DFT results

formula, system, method, remark, result
HfAl2O5 (amorphous), "reaction Al-O + HCl → Al-Cl + H-O of one molecule with one Al-O bond, Al–O bond length 1.8 Å (typical), attacked Al with 5 O neighbours, leaving O with 2 Al and 1 Hf neighbours at 101° and 103° to the bond, molecule absent", r2SCAN+rVV10, a learned potential made the glass, Bader charge on the attacked Al atom 2.49 e; Bader charge on the leaving O atom -1.54 e
amorphous LaAlO3, "reaction Al-O + H2 → Al-H + H-O of one molecule with one Al-O bond, at one 1.78 Å bond picked as typical, with the attacked Al bonded to 4 O, and the leaving O to 2 Al and 1 La at angles of 114° and 122° to the bond, with the molecule beside it, before it reacts", r2SCAN+rVV10, a learned potential made the glass, Bader charge on the attacked Al atom 2.48 e; Bader charge on the leaving O atom -1.63 e; atoms-in-molecules (AIM) net charge of the molecule's attacking hydrogen -0.02 e; Bader charge on the transferred H atom 0.00 e